Computed values

At the DFT-r2SCAN level, a neutral Pd-on-Zr antisite (14-fold site) in Zr3Pd4P4 [Immm] (33-atom cell) shows a DOS near EF (about ±0.4 eV) of 0.371 states/eV per atom.